DFT results

| formula | symmetry | system | functional | remark | formation enthalpy [eV/atom] |
|---|---|---|---|---|---|
| TaNbC2 | P-6m2 | - | PBE | - | -0.23 |
| ordered HfSnTe₁.₅S₀.₅Se₂ | - | two-dimensional (2D) nanosheet | LDA | doubtful: it includes the strain energy of another functional's geometry | -0.61 |